DFT results

compound, symmetry, functional, average volume of titanium atoms by Bader partitioning [Å3], average volume of phosphorus atoms by Bader partitioning [Å3], average volume of oxygen atoms by Bader partitioning [Å3]
TiP2O7, Pa-3, r2SCAN, 6.7, 2.7, 16.8